Task: estimate the r2SCAN+rVV10 and r2SCAN result for NbSe2Cl2 (#2).
Answer: hole Frohlich coupling 1.28, hole polaron binding 40 meV, hole polaron mass 3.4 m_e and mean longitudinal polar phonon 31 meV